Simulation summary

| Crystal | Space group | Case | Functional | Remark | Hole effective mass mh* harmonically averaged over directions [m0] |
|---|---|---|---|---|---|
| AlGa₂InSb₄ | I4̄, #82 | - | PBEsol | doubtful: the gap is so narrow that the bands may be inverted | 0.047 |
| ScHSSe | Cmc21 | +1% biaxial strain in the (010) plane | LDA | - | 0.482 |
| C₄H₆ | C2/m, #12 | -2.25% biaxial strain in the (001) plane | HISS | doubtful | 1.155 |
| C₂₂H₂₄S₂ | P1̄, #2 | - | r2SCAN+rVV10 | doubtful: the result may owe much to the strain of another method's geometry | 4.087 |